Simulation summary

r²SCAN predicts that Co2IO6 (space group P312) has a density ρ of 6.07 g/cm3, a decomposition energy (negative if stable) of 39 meV/atom and a cohesive energy per atom of 3.88 eV/atom. r²SCAN gives V2Mn4BeAl (space group P4/nmm) a mean atomic volume of 13 Å3/atom. HSE predicts that NaLiCO3 (space group P-6) has a computed direct band gap of 6.61 eV. GGA-PBE gives BaCuScSe3 (space group Cmcm) a mean atomic volume of 24 Å3/atom. GGA-PBE gives Ac2CdTe4 (space group Fd-3m) a mean atomic volume of 43 Å3/atom. r²SCAN predicts that Ba2UTiO6 (space group Fm-3m) has a total magnetic moment per atom of 0.2 μB per atom. r2SCAN+U gives Ni9O10 (space group C2/m) a highest magnetic moment on any atom of 1.67 μ_B, a magnitude of the spin polarization at the Fermi level of 100 % and an energy of the lowest non-ferromagnetic order relative to the ferromagnetic state of -60 meV per magnetic atom. r2SCAN+U predicts that Mn2TiO5 (space group P-1) has a density ρ of 4.67 g/cm3.